First-principles data

- α-cristobalite SiO2(101) with 4.9 NH2 per nm², band of the N-C stretch of CH3 bonded to N (mixed with the C-C stretch of CH3 bonded to C; the lower in wavenumber of 2 such; one mode per cell) at the reacting site after the step N-H* + Hf(NEtMe)4 → N-Hf(NEtMe)3* + HNEtMe, 1.6 nm² cell: rev-vdW-DF2 (remark: such values missed their lab check in r2SCAN+rVV10; one of several forms of this termination; the product may have lower forms) harmonic wavenumber 964 cm-1